Relaxed structures from a DFT study of Ti substituting for Sc at the coincidence interface of Al3Sc(111) with two sheets of graphene

They can include metastable forms and reference structures, such as a clean host or a free molecule. Learned potentials proposed many of the starting structures, and made any amorphous part.

A periodic cell (Al81Sc26Ti), relaxed in r2SCAN+rVV10:
108
Lattice="12.2402 0 0 0 12.2402 0 0 0 12.2402" pbc="T T T"
Sc 4.083 0.001 0
Sc 8.16 0 -0.001
Ti 12.239 0.002 -0.001
Al 2.013 2.013 0
Al 6.122 2.038 0
Al 10.227 2.014 0
Sc 0.001 4.082 0
Sc 4.073 4.072 0.001
Sc 8.169 4.073 -0.001
Al 2.039 6.121 0
Al 6.121 6.121 0
Al 10.203 6.121 0
Sc 0.001 8.159 0
Sc 4.073 8.169 0.001
Sc 8.168 8.169 0
Al 2.013 10.229 0
Al 6.121 10.203 0.001
Al 10.228 10.227 0.001
Al 2.013 0 2.013
Al 6.122 0 2.038
Al 10.227 0.001 2.014
Al 0.001 2.013 2.013
Al 4.072 2.038 2.038
Al 8.171 2.039 2.038
Al 2.038 4.073 2.038
Al 6.122 4.082 2.038
Al 10.204 4.073 2.038
Al 0.001 6.12 2.038
Al 4.082 6.121 2.037
Al 8.16 6.121 2.037
Al 2.039 8.169 2.037
Al 6.121 8.16 2.038
Al 10.203 8.168 2.038
Al 0.001 10.229 2.012
Al 4.071 10.203 2.038
Al 8.17 10.203 2.038
Sc 0.002 0 4.083
Sc 4.073 0.001 4.072
Sc 8.168 0.001 4.074
Al 2.038 2.039 4.071
Al 6.121 2.038 4.082
Al 10.204 2.038 4.071
Sc 0 4.072 4.073
Sc 4.078 4.078 4.077
Sc 8.165 4.078 4.078
Al 2.036 6.12 4.081
Al 6.122 6.121 4.078
Al 10.205 6.121 4.082
Sc 0.001 8.17 4.071
Sc 4.078 8.162 4.077
Sc 8.164 8.164 4.078
Al 2.039 10.203 4.071
Al 6.12 10.204 4.082
Al 10.204 10.204 4.072
Al 2.039 0 6.12
Al 6.12 0.001 6.12
Al 10.203 0.001 6.121
Al 0.001 2.038 6.12
Al 4.084 2.038 6.12
Al 8.159 2.038 6.121
Al 2.037 4.082 6.119
Al 6.121 4.078 6.119
Al 10.204 4.082 6.121
Al 0.001 6.121 6.12
Al 4.078 6.12 6.12
Al 8.164 6.121 6.12
Al 2.037 8.159 6.12
Al 6.121 8.164 6.12
Al 10.205 8.16 6.121
Al 0.002 10.202 6.121
Al 4.083 10.203 6.12
Al 8.158 10.204 6.121
Sc 0.001 0 8.159
Sc 4.073 0.001 8.168
Sc 8.168 0.001 8.168
Al 2.039 2.038 8.169
Al 6.121 2.038 8.158
Al 10.203 2.038 8.169
Sc 0.001 4.072 8.168
Sc 4.078 4.078 8.162
Sc 8.163 4.079 8.163
Al 2.037 6.121 8.158
Al 6.121 6.121 8.162
Al 10.205 6.121 8.159
Sc 0.001 8.169 8.169
Sc 4.077 8.162 8.162
Sc 8.164 8.163 8.163
Al 2.038 10.203 8.169
Al 6.12 10.203 8.158
Al 10.204 10.203 8.168
Al 2.014 0 10.228
Al 6.121 0.001 10.202
Al 10.228 0 10.226
Al -0.001 2.013 10.227
Al 4.072 2.039 10.203
Al 8.17 2.039 10.202
Al 2.039 4.072 10.203
Al 6.12 4.082 10.203
Al 10.203 4.072 10.203
Al 0.002 6.121 10.202
Al 4.082 6.121 10.204
Al 8.159 6.121 10.203
Al 2.039 8.17 10.203
Al 6.12 8.159 10.202
Al 10.203 8.169 10.203
Al 0.001 10.229 10.229
Al 4.072 10.203 10.203
Al 8.17 10.203 10.203

A periodic cell (Al54C64Sc17Ti), relaxed in r2SCAN+rVV10 with the first 44 atoms held:
136
Lattice="8.6554 4.9972 0 -8.6554 4.9972 0 0 0 22.6063" pbc="T T T"
C -0.731 1.244 16.466
C 2.155 1.244 16.472
C -2.894 2.493 16.453
C -0.009 2.493 16.47
C 1.433 2.492 16.475
C 4.319 2.493 16.47
C -5.058 3.741 16.466
C -2.172 3.741 16.467
C -0.73 3.742 16.472
C 2.155 3.742 16.477
C 3.598 3.743 16.466
C 6.482 3.743 16.467
C -7.221 4.992 16.475
C -4.337 4.991 16.477
C -2.893 4.991 16.479
C -0.01 4.992 16.477
C 1.433 4.992 16.479
C 4.319 4.992 16.453
C 5.761 4.992 16.453
C 8.646 4.992 16.477
C -5.058 6.242 16.475
C -2.172 6.242 16.477
C -0.73 6.241 16.475
C 2.155 6.242 16.467
C 3.598 6.241 16.453
C 6.482 6.241 16.453
C -2.894 7.49 16.472
C -0.008 7.489 16.477
C 1.434 7.49 16.472
C 4.319 7.49 16.453
C -0.73 8.739 16.479
C 2.155 8.739 16.47
Al -2.2 2.061 20.087
Al 0.738 2.064 20.078
Al -6.503 4.604 20.078
Al -0.728 4.604 20.079
Al 5.04 4.607 20.087
Al -5.081 7.057 20.078
Al -2.149 7.057 20.079
Al 0.686 7.061 20.079
Al 3.625 7.058 20.087
Sc -3.615 4.575 20.22
Sc 2.155 4.575 20.22
Sc 7.925 4.575 20.22
Sc 2.15 1.25 2.312
Al -0.736 1.255 2.306
Al -5.067 3.751 2.307
Al -2.179 3.755 2.306
Al 0.708 3.752 2.307
Al 3.589 3.753 2.306
Al 6.477 3.755 2.307
Al -3.619 6.251 2.305
Sc -0.731 6.253 2.312
Al 2.15 6.255 2.305
Sc 5.032 6.254 2.312
Al 0.71 8.749 2.305
Al -2.182 2.091 4.671
Al 0.71 2.088 4.673
Al 3.588 2.088 4.672
Al -6.507 4.571 4.68
Sc -3.621 4.591 4.664
Al -0.735 4.593 4.673
Sc 2.148 4.587 4.665
Al 5.031 4.593 4.673
Sc 7.917 4.592 4.664
Al -2.175 7.087 4.672
Al 0.722 7.098 4.677
Al 3.575 7.097 4.677
Ti 2.146 7.923 6.89
Sc -0.739 2.928 6.997
Sc 5.032 2.927 6.996
Al -3.669 2.953 7.054
Al 2.147 2.96 7.058
Al -7.946 5.376 7.053
Al -5.071 5.376 7.054
Al -2.209 5.41 7.059
Al 6.5 5.411 7.058
Al 0.746 5.452 7.055
Al 3.546 5.452 7.055
Al -0.693 7.949 7.052
Sc 2.144 1.276 9.361
Al -5.101 3.744 9.439
Sc -0.749 6.26 9.36
Al 2.145 6.302 9.441
Sc 5.036 6.261 9.361
Al 0.735 8.744 9.442
Al -0.736 1.224 9.469
Al -2.224 3.785 9.479
Al 0.736 3.789 9.477
Al 3.551 3.788 9.469
Al 6.511 3.782 9.477
Al -3.63 6.225 9.479
C 0.099 0.204 13.119
C -2.064 1.454 13.104
C 0.819 1.454 13.105
C 2.263 1.454 13.098
C -4.23 2.705 13.104
C -1.343 2.704 13.11
C 0.099 2.704 13.111
C 2.985 2.705 13.105
C 4.427 2.704 13.113
C -6.393 3.952 13.119
C -3.507 3.953 13.111
C -2.065 3.953 13.113
C 0.82 3.953 13.116
C 2.262 3.954 13.114
C 5.149 3.952 13.112
C 6.591 3.953 13.121
C -5.671 5.201 13.106
C -4.228 5.202 13.112
C -1.343 5.202 13.12
C 0.099 5.203 13.124
C 2.983 5.202 13.114
C 4.426 5.202 13.103
C 7.312 5.202 13.117
C -3.507 6.451 13.116
C -2.065 6.452 13.123
C 0.821 6.452 13.129
C 2.263 6.452 13.121
C 5.148 6.452 13.095
C -1.343 7.701 13.129
C 0.099 7.701 13.132
C 2.984 7.701 13.117
C 0.82 8.95 13.126
Al 0.733 0.433 22.518
Al -3.618 2.887 22.521
Al 2.152 2.887 22.521
Al -5.082 5.428 22.519
Al -2.153 5.428 22.52
Al 0.688 5.427 22.519
Al 3.618 5.428 22.52
Al 6.459 5.427 22.521
Al -0.734 7.883 22.52
Sc -0.733 2.916 22.581
Sc 5.037 2.916 22.58
Sc 2.152 7.914 22.575

A periodic cell (Al54C64Sc17Ti), relaxed in r2SCAN+rVV10 with the first 44 atoms held:
136
Lattice="8.6554 4.9972 0 -8.6554 4.9972 0 0 0 22.6063" pbc="T T T"
C -0.731 1.244 16.466
C 2.155 1.244 16.472
C -2.894 2.493 16.453
C -0.009 2.493 16.47
C 1.433 2.492 16.475
C 4.319 2.493 16.47
C -5.058 3.741 16.466
C -2.172 3.741 16.467
C -0.73 3.742 16.472
C 2.155 3.742 16.477
C 3.598 3.743 16.466
C 6.482 3.743 16.467
C -7.221 4.992 16.475
C -4.337 4.991 16.477
C -2.893 4.991 16.479
C -0.01 4.992 16.477
C 1.433 4.992 16.479
C 4.319 4.992 16.453
C 5.761 4.992 16.453
C 8.646 4.992 16.477
C -5.058 6.242 16.475
C -2.172 6.242 16.477
C -0.73 6.241 16.475
C 2.155 6.242 16.467
C 3.598 6.241 16.453
C 6.482 6.241 16.453
C -2.894 7.49 16.472
C -0.008 7.489 16.477
C 1.434 7.49 16.472
C 4.319 7.49 16.453
C -0.73 8.739 16.479
C 2.155 8.739 16.47
Al -2.2 2.061 20.087
Al 0.738 2.064 20.078
Al -6.503 4.604 20.078
Al -0.728 4.604 20.079
Al 5.04 4.607 20.087
Al -5.081 7.057 20.078
Al -2.149 7.057 20.079
Al 0.686 7.061 20.079
Al 3.625 7.058 20.087
Sc -3.615 4.575 20.22
Sc 2.155 4.575 20.22
Sc 7.925 4.575 20.22
Al -0.735 1.253 2.309
Sc 2.15 1.254 2.299
Al -5.062 3.754 2.311
Al -2.18 3.754 2.308
Al 0.709 3.753 2.309
Al 3.59 3.754 2.309
Al 6.478 3.754 2.309
Al -3.621 6.25 2.307
Sc -0.735 6.251 2.297
Al 2.151 6.251 2.307
Sc 5.036 6.251 2.3
Al 0.705 8.752 2.307
Al -2.181 2.087 4.667
Al 0.708 2.086 4.667
Al 3.586 2.092 4.666
Al -6.504 4.593 4.668
Sc -3.619 4.592 4.679
Al -0.737 4.584 4.66
Sc 2.145 4.592 4.678
Al 5.03 4.593 4.668
Sc 7.918 4.586 4.679
Al -2.183 7.09 4.658
Al 0.711 7.091 4.657
Al 3.597 7.089 4.667
Sc -0.739 2.925 7.005
Sc 5.029 2.929 7.006
Al -2.197 5.415 7.046
Al 0.719 5.417 7.046
Al -0.738 7.946 7.045
Sc 2.149 7.926 7.005
Al 0.683 0.417 7.065
Al -3.623 2.955 7.064
Al 2.146 2.954 7.064
Al -5.048 5.414 7.066
Al 3.568 5.414 7.066
Al 6.494 5.415 7.066
Ti -0.742 6.268 9.143
Sc 2.145 1.27 9.364
Sc 5.027 6.266 9.364
Al -0.741 1.225 9.493
Al -5.029 3.789 9.495
Al -2.171 3.834 9.508
Al 0.688 3.834 9.512
Al 3.545 3.79 9.493
Al -3.56 6.243 9.509
Al 2.079 6.243 9.508
Al -2.13 8.717 9.505
Al 0.649 8.718 9.505
C 0.034 0.033 13.134
C -2.128 1.283 13.122
C 0.755 1.283 13.123
C 2.199 1.283 13.116
C -4.293 2.534 13.121
C -1.407 2.533 13.13
C 0.035 2.533 13.132
C 2.921 2.533 13.123
C 4.363 2.532 13.131
C -6.457 3.781 13.132
C -3.571 3.782 13.131
C -2.129 3.782 13.136
C 0.756 3.782 13.138
C 2.198 3.782 13.134
C 5.084 3.781 13.13
C 6.527 3.781 13.136
C -5.734 5.03 13.123
C -4.292 5.031 13.133
C -1.407 5.031 13.146
C 0.035 5.032 13.148
C 2.92 5.031 13.133
C 4.362 5.03 13.122
C 7.248 5.03 13.132
C -3.571 6.28 13.136
C -2.128 6.28 13.146
C 0.756 6.28 13.148
C 2.198 6.28 13.138
C 5.084 6.28 13.112
C -1.407 7.529 13.146
C 0.035 7.529 13.148
C 2.92 7.529 13.131
C 0.756 8.778 13.138
Al 0.732 0.431 22.516
Al -3.618 2.887 22.519
Al 2.152 2.887 22.518
Al -5.081 5.427 22.517
Al -2.154 5.428 22.517
Al 0.69 5.427 22.517
Al 3.617 5.428 22.518
Al 6.459 5.427 22.517
Al -0.733 7.885 22.518
Sc -0.732 2.916 22.581
Sc 5.038 2.915 22.581
Sc 2.152 7.914 22.581

A periodic cell (Al54C64Sc17Ti), relaxed in r2SCAN+rVV10 with the first 44 atoms held:
136
Lattice="8.6554 4.9972 0 -8.6554 4.9972 0 0 0 22.6063" pbc="T T T"
C -0.731 1.244 16.466
C 2.155 1.244 16.472
C -2.894 2.493 16.453
C -0.009 2.493 16.47
C 1.433 2.492 16.475
C 4.319 2.493 16.47
C -5.058 3.741 16.466
C -2.172 3.741 16.467
C -0.73 3.742 16.472
C 2.155 3.742 16.477
C 3.598 3.743 16.466
C 6.482 3.743 16.467
C -7.221 4.992 16.475
C -4.337 4.991 16.477
C -2.893 4.991 16.479
C -0.01 4.992 16.477
C 1.433 4.992 16.479
C 4.319 4.992 16.453
C 5.761 4.992 16.453
C 8.646 4.992 16.477
C -5.058 6.242 16.475
C -2.172 6.242 16.477
C -0.73 6.241 16.475
C 2.155 6.242 16.467
C 3.598 6.241 16.453
C 6.482 6.241 16.453
C -2.894 7.49 16.472
C -0.008 7.489 16.477
C 1.434 7.49 16.472
C 4.319 7.49 16.453
C -0.73 8.739 16.479
C 2.155 8.739 16.47
Al -2.2 2.061 20.087
Al 0.738 2.064 20.078
Al -6.503 4.604 20.078
Al -0.728 4.604 20.079
Al 5.04 4.607 20.087
Al -5.081 7.057 20.078
Al -2.149 7.057 20.079
Al 0.686 7.061 20.079
Al 3.625 7.058 20.087
Sc -3.615 4.575 20.22
Sc 2.155 4.575 20.22
Sc 7.925 4.575 20.22
Al -0.733 1.254 2.308
Sc 2.151 1.254 2.3
Al -5.062 3.754 2.31
Al -2.18 3.755 2.308
Al 0.71 3.754 2.311
Al 3.59 3.754 2.309
Al 6.479 3.753 2.31
Al -3.62 6.25 2.31
Sc -0.734 6.251 2.3
Al 2.15 6.251 2.308
Sc 5.036 6.251 2.298
Al 0.705 8.752 2.31
Al -2.173 2.094 4.658
Al 0.713 2.092 4.668
Al 3.59 2.087 4.668
Al -6.509 4.593 4.669
Sc -3.621 4.586 4.68
Al -0.733 4.593 4.669
Sc 2.152 4.592 4.68
Al 5.034 4.584 4.66
Sc 7.916 4.592 4.679
Al -2.176 7.084 4.668
Al 0.702 7.09 4.667
Al 3.589 7.091 4.659
Al -3.622 2.949 7.046
Sc -0.735 2.93 7.007
Sc 5.033 2.925 7.006
Al 3.575 5.416 7.046
Al 6.49 5.417 7.047
Sc 2.145 7.926 7.007
Al 0.684 0.417 7.067
Al 2.148 2.955 7.065
Al -5.045 5.415 7.068
Al -2.201 5.414 7.067
Al 0.724 5.414 7.068
Al -0.738 7.952 7.066
Ti 5.03 6.268 9.143
Sc 2.144 1.269 9.364
Sc -0.739 6.267 9.366
Al -0.806 1.245 9.504
Al -5.013 3.719 9.501
Al -2.235 3.72 9.51
Al 0.743 3.788 9.506
Al 3.6 3.834 9.503
Al 6.459 3.835 9.514
Al -3.624 6.224 9.505
Al 2.213 6.243 9.51
Al 0.662 8.788 9.501
C 0.079 0.181 13.129
C -2.085 1.43 13.118
C 0.799 1.43 13.118
C 2.243 1.43 13.111
C -4.249 2.68 13.117
C -1.363 2.679 13.12
C 0.079 2.68 13.122
C 2.965 2.68 13.117
C 4.407 2.68 13.123
C -6.413 3.929 13.127
C -3.527 3.929 13.122
C -2.085 3.929 13.123
C 0.801 3.929 13.126
C 2.243 3.929 13.125
C 5.128 3.929 13.123
C 6.571 3.929 13.129
C -5.691 5.177 13.118
C -4.248 5.178 13.124
C -1.363 5.178 13.13
C 0.079 5.178 13.133
C 2.964 5.178 13.124
C 4.407 5.178 13.118
C 7.292 5.178 13.127
C -3.527 6.427 13.126
C -2.085 6.428 13.133
C 0.8 6.427 13.136
C 2.243 6.427 13.128
C 5.128 6.427 13.112
C -1.363 7.677 13.137
C 0.079 7.677 13.139
C 2.964 7.676 13.124
C 0.8 8.926 13.133
Al 0.733 0.431 22.517
Al -3.618 2.888 22.52
Al 2.152 2.887 22.518
Al -5.082 5.427 22.517
Al -2.153 5.428 22.517
Al 0.689 5.427 22.518
Al 3.617 5.428 22.518
Al 6.461 5.426 22.518
Al -0.732 7.885 22.519
Sc -0.732 2.916 22.582
Sc 5.038 2.916 22.582
Sc 2.153 7.913 22.581

A periodic cell (Al54C64Sc17Ti), relaxed in r2SCAN+rVV10 with the first 44 atoms held:
136
Lattice="8.6554 4.9972 0 -8.6554 4.9972 0 0 0 22.6063" pbc="T T T"
C -0.731 1.244 16.466
C 2.155 1.244 16.472
C -2.894 2.493 16.453
C -0.009 2.493 16.47
C 1.433 2.492 16.475
C 4.319 2.493 16.47
C -5.058 3.741 16.466
C -2.172 3.741 16.467
C -0.73 3.742 16.472
C 2.155 3.742 16.477
C 3.598 3.743 16.466
C 6.482 3.743 16.467
C -7.221 4.992 16.475
C -4.337 4.991 16.477
C -2.893 4.991 16.479
C -0.01 4.992 16.477
C 1.433 4.992 16.479
C 4.319 4.992 16.453
C 5.761 4.992 16.453
C 8.646 4.992 16.477
C -5.058 6.242 16.475
C -2.172 6.242 16.477
C -0.73 6.241 16.475
C 2.155 6.242 16.467
C 3.598 6.241 16.453
C 6.482 6.241 16.453
C -2.894 7.49 16.472
C -0.008 7.489 16.477
C 1.434 7.49 16.472
C 4.319 7.49 16.453
C -0.73 8.739 16.479
C 2.155 8.739 16.47
Al -2.2 2.061 20.087
Al 0.738 2.064 20.078
Al -6.503 4.604 20.078
Al -0.728 4.604 20.079
Al 5.04 4.607 20.087
Al -5.081 7.057 20.078
Al -2.149 7.057 20.079
Al 0.686 7.061 20.079
Al 3.625 7.058 20.087
Sc -3.615 4.575 20.22
Sc 2.155 4.575 20.22
Sc 7.925 4.575 20.22
Al -0.735 1.253 2.308
Sc 2.151 1.254 2.297
Al -5.061 3.753 2.31
Al -2.18 3.754 2.31
Al 0.709 3.754 2.309
Al 3.591 3.754 2.308
Al 6.479 3.753 2.312
Al -3.618 6.25 2.308
Al 2.151 6.25 2.31
Sc -0.734 6.251 2.3
Sc 5.036 6.251 2.3
Al 0.705 8.751 2.308
Al -2.183 2.092 4.667
Al 0.704 2.093 4.659
Al 3.597 2.094 4.658
Al -6.506 4.584 4.66
Sc -3.624 4.591 4.679
Al -0.739 4.592 4.669
Sc 2.149 4.586 4.68
Al 5.037 4.592 4.669
Sc 7.922 4.591 4.68
Al -2.172 7.088 4.669
Al 0.705 7.084 4.668
Al 3.595 7.083 4.668
Al 0.69 0.418 7.046
Sc -0.74 2.929 7.007
Al 2.148 2.948 7.046
Sc 5.036 2.928 7.007
Al -5.05 5.416 7.047
Sc 2.147 7.921 7.006
Al -3.623 2.953 7.065
Al -2.201 5.413 7.068
Al 0.725 5.414 7.069
Al 3.57 5.413 7.066
Al 6.494 5.413 7.067
Al -0.737 7.952 7.066
Ti 2.145 1.269 9.143
Sc -0.741 6.265 9.366
Sc 5.031 6.266 9.365
Al -0.673 1.245 9.503
Al 0.757 3.718 9.508
Al 3.534 3.719 9.501
Al -5.081 3.834 9.507
Al -2.223 3.788 9.504
Al 6.513 3.788 9.505
Al -3.691 6.242 9.513
Al 2.147 6.222 9.502
Al 0.716 8.832 9.511
C -2.103 1.268 13.117
C 0.781 1.268 13.121
C -4.268 2.519 13.117
C -1.382 2.518 13.124
C 0.06 2.518 13.125
C 2.945 2.518 13.121
C -6.432 3.767 13.126
C -3.546 3.767 13.125
C -2.104 3.767 13.128
C 0.782 3.767 13.129
C 2.224 3.767 13.127
C 5.109 3.766 13.123
C -8.595 5.016 13.127
C -5.71 5.016 13.121
C -4.268 5.016 13.126
C -1.382 5.016 13.135
C 0.06 5.017 13.137
C 2.945 5.016 13.127
C 4.387 5.015 13.117
C 7.273 5.016 13.126
C -6.432 6.266 13.117
C -3.546 6.265 13.127
C -2.104 6.266 13.135
C 0.781 6.265 13.138
C 2.224 6.266 13.131
C 5.109 6.265 13.108
C -4.268 7.515 13.124
C -1.382 7.515 13.136
C 0.06 7.515 13.138
C 2.945 7.515 13.125
C -2.104 8.764 13.129
C 0.781 8.764 13.13
Al 0.732 0.431 22.517
Al -3.617 2.888 22.52
Al 2.153 2.887 22.518
Al -5.081 5.426 22.517
Al -2.152 5.428 22.517
Al 0.689 5.427 22.517
Al 3.617 5.428 22.518
Al 6.46 5.427 22.519
Al -0.733 7.884 22.519
Sc -0.732 2.916 22.582
Sc 5.038 2.915 22.582
Sc 2.153 7.913 22.582

A slab (Al54C64Sc17Ti), relaxed in r2SCAN+rVV10 with the first 44 atoms held:
136
Lattice="8.6554 4.9972 0 -8.6554 4.9972 0 0 0 32.02" pbc="T T F"
C -2.894 2.493 9.842
C 4.319 4.992 9.841
C 5.761 4.992 9.842
C 3.598 6.241 9.842
C 6.482 6.241 9.841
C 4.319 7.49 9.841
C -0.731 1.244 9.855
C 2.155 1.244 9.86
C -0.009 2.493 9.859
C 1.433 2.492 9.864
C 4.319 2.493 9.859
C -5.058 3.741 9.855
C -2.172 3.741 9.856
C -0.73 3.742 9.86
C 2.155 3.742 9.866
C 3.598 3.743 9.855
C 6.482 3.743 9.856
C -7.221 4.992 9.864
C -4.337 4.991 9.866
C -2.893 4.991 9.867
C -0.01 4.992 9.865
C 1.433 4.992 9.867
C 8.646 4.992 9.866
C -5.058 6.242 9.864
C -2.172 6.242 9.865
C -0.73 6.241 9.863
C 2.155 6.242 9.856
C -2.894 7.49 9.86
C -0.008 7.489 9.865
C 1.434 7.49 9.86
C -0.73 8.739 9.867
C 2.155 8.739 9.859
Al -2.2 2.061 13.476
Al 0.738 2.064 13.467
Al -6.503 4.604 13.467
Al -0.728 4.604 13.467
Al 5.04 4.607 13.476
Al -5.081 7.057 13.467
Al -2.149 7.057 13.467
Al 0.686 7.061 13.467
Al 3.625 7.058 13.476
Sc -3.615 4.575 13.609
Sc 2.155 4.575 13.609
Sc 7.925 4.575 13.609
C 0.768 1.187 6.489
C -1.396 2.436 6.488
C 0.047 2.436 6.489
C 2.932 2.436 6.489
C -3.56 3.685 6.488
C -2.117 3.685 6.488
C 0.768 3.685 6.489
C 2.211 3.685 6.489
C 5.095 3.685 6.489
C -5.724 4.934 6.489
C -4.281 4.935 6.489
C -1.396 4.934 6.489
C 0.047 4.935 6.489
C 2.932 4.934 6.488
C 4.375 4.935 6.488
C 7.259 4.935 6.489
C -6.444 6.184 6.49
C -3.56 6.184 6.489
C -2.117 6.184 6.489
C 0.768 6.184 6.489
C 2.211 6.184 6.488
C 5.095 6.184 6.487
C 6.538 6.184 6.488
C -4.281 7.433 6.489
C -1.396 7.433 6.489
C 0.047 7.433 6.489
C 2.932 7.433 6.488
C 4.375 7.433 6.487
C -2.117 8.683 6.489
C 0.768 8.682 6.489
C 2.211 8.683 6.489
C 0.047 9.932 6.489
Al 0.732 0.431 15.907
Al -3.617 2.888 15.911
Al 2.152 2.887 15.909
Al -5.081 5.426 15.907
Al -2.152 5.427 15.907
Al 0.688 5.427 15.907
Al 3.617 5.428 15.908
Al 6.46 5.426 15.909
Al -0.733 7.884 15.909
Sc -0.732 2.916 15.973
Sc 5.038 2.915 15.973
Sc 2.152 7.913 15.973
Al -0.735 1.252 18.307
Sc 2.151 1.253 18.295
Al -5.06 3.752 18.309
Al -2.179 3.753 18.31
Al 0.709 3.754 18.308
Al 3.59 3.754 18.307
Al 6.479 3.752 18.311
Al -3.618 6.249 18.306
Sc -0.734 6.25 18.297
Al 2.151 6.25 18.309
Sc 5.036 6.25 18.298
Al 0.705 8.75 18.307
Al -2.183 2.091 20.667
Al 0.703 2.093 20.659
Al 3.598 2.093 20.659
Al -6.507 4.582 20.661
Sc -3.624 4.59 20.68
Al -0.739 4.591 20.669
Sc 2.149 4.585 20.682
Al 5.037 4.59 20.669
Sc 7.922 4.59 20.681
Al -2.173 7.088 20.668
Al 0.705 7.083 20.667
Al 3.594 7.083 20.667
Sc -0.74 2.927 23.012
Sc 5.035 2.927 23.012
Sc 2.147 7.92 23.01
Al 0.69 0.417 23.05
Al 2.148 2.945 23.05
Al -3.623 2.952 23.063
Al -5.049 5.414 23.052
Al -2.201 5.411 23.066
Al 0.727 5.412 23.069
Al 3.569 5.412 23.067
Al 6.495 5.411 23.067
Al -0.737 7.951 23.064
Ti 2.144 1.27 25.148
Sc -0.742 6.265 25.349
Sc 5.031 6.266 25.35
Al -0.677 1.247 25.524
Al 0.753 3.721 25.52
Al 3.536 3.721 25.522
Al -5.081 3.831 25.527
Al -2.218 3.785 25.519
Al 6.508 3.785 25.52
Al -3.687 6.243 25.524
Al 2.146 6.226 25.517
Al 0.715 8.83 25.523

A slab (Al54C64Sc17Ti), relaxed in r2SCAN+rVV10 with the first 44 atoms held:
136
Lattice="8.6554 4.9972 0 -8.6554 4.9972 0 0 0 32.02" pbc="T T F"
C -2.894 2.493 9.842
C 4.319 4.992 9.841
C 5.761 4.992 9.842
C 3.598 6.241 9.842
C 6.482 6.241 9.841
C 4.319 7.49 9.841
C -0.731 1.244 9.855
C 2.155 1.244 9.86
C -0.009 2.493 9.859
C 1.433 2.492 9.864
C 4.319 2.493 9.859
C -5.058 3.741 9.855
C -2.172 3.741 9.856
C -0.73 3.742 9.86
C 2.155 3.742 9.866
C 3.598 3.743 9.855
C 6.482 3.743 9.856
C -7.221 4.992 9.864
C -4.337 4.991 9.866
C -2.893 4.991 9.867
C -0.01 4.992 9.865
C 1.433 4.992 9.867
C 8.646 4.992 9.866
C -5.058 6.242 9.864
C -2.172 6.242 9.865
C -0.73 6.241 9.863
C 2.155 6.242 9.856
C -2.894 7.49 9.86
C -0.008 7.489 9.865
C 1.434 7.49 9.86
C -0.73 8.739 9.867
C 2.155 8.739 9.859
Al -2.2 2.061 13.476
Al 0.738 2.064 13.467
Al -6.503 4.604 13.467
Al -0.728 4.604 13.467
Al 5.04 4.607 13.476
Al -5.081 7.057 13.467
Al -2.149 7.057 13.467
Al 0.686 7.061 13.467
Al 3.625 7.058 13.476
Sc -3.615 4.575 13.609
Sc 2.155 4.575 13.609
Sc 7.925 4.575 13.609
C 0.733 1.224 6.488
C -1.431 2.473 6.487
C 0.012 2.474 6.488
C 2.896 2.473 6.488
C -3.595 3.723 6.487
C -2.152 3.723 6.487
C 0.732 3.723 6.488
C 2.176 3.723 6.488
C 5.06 3.723 6.487
C -5.759 4.972 6.488
C -4.316 4.972 6.488
C -1.431 4.972 6.488
C 0.012 4.972 6.488
C 2.896 4.972 6.487
C 4.34 4.972 6.487
C 7.224 4.972 6.487
C -6.479 6.222 6.489
C -3.595 6.221 6.488
C -2.152 6.222 6.488
C 0.732 6.221 6.488
C 2.176 6.222 6.488
C 5.06 6.221 6.486
C 6.503 6.222 6.487
C -4.316 7.471 6.488
C -1.431 7.471 6.488
C 0.012 7.471 6.488
C 2.896 7.471 6.487
C 4.34 7.471 6.486
C -2.152 8.72 6.488
C 0.732 8.72 6.488
C 2.176 8.72 6.488
C 0.012 9.969 6.488
Al 0.733 0.433 15.908
Al -3.617 2.887 15.912
Al 2.152 2.887 15.911
Al -5.082 5.428 15.909
Al -2.153 5.428 15.909
Al 0.688 5.427 15.909
Al 3.618 5.428 15.91
Al 6.459 5.427 15.91
Al -0.734 7.883 15.91
Sc -0.732 2.916 15.971
Sc 5.038 2.916 15.97
Sc 2.152 7.914 15.966
Sc 2.15 1.25 18.308
Al -0.736 1.255 18.303
Al -5.067 3.751 18.305
Al -2.178 3.755 18.303
Al 0.708 3.752 18.304
Al 3.59 3.753 18.303
Al 6.477 3.755 18.304
Al -3.618 6.251 18.302
Sc -0.731 6.254 18.308
Al 2.15 6.256 18.302
Sc 5.032 6.254 18.308
Al 0.71 8.749 18.303
Al -2.182 2.091 20.669
Al 0.711 2.088 20.671
Al 3.589 2.089 20.669
Al -6.507 4.57 20.679
Sc -3.62 4.591 20.663
Al -0.735 4.593 20.671
Sc 2.148 4.587 20.664
Al 5.032 4.593 20.671
Sc 7.917 4.592 20.663
Al -2.174 7.088 20.669
Al 0.724 7.098 20.676
Al 3.575 7.098 20.676
Ti 2.147 7.923 22.894
Sc -0.738 2.928 22.997
Sc 5.033 2.927 22.997
Al -0.692 7.951 23.05
Al -3.668 2.954 23.052
Al 2.148 2.962 23.056
Al -7.947 5.376 23.052
Al -5.069 5.376 23.053
Al -2.209 5.409 23.057
Al 6.503 5.41 23.057
Al 0.748 5.452 23.053
Al 3.546 5.451 23.053
Sc 2.145 1.276 25.343
Sc -0.747 6.262 25.343
Sc 5.037 6.262 25.343
Al 2.146 6.302 25.449
Al -0.736 1.231 25.486
Al -5.099 3.746 25.453
Al -2.219 3.784 25.486
Al 0.734 3.787 25.486
Al 3.557 3.787 25.486
Al 6.507 3.781 25.489
Al -3.628 6.23 25.487
Al 0.735 8.744 25.452
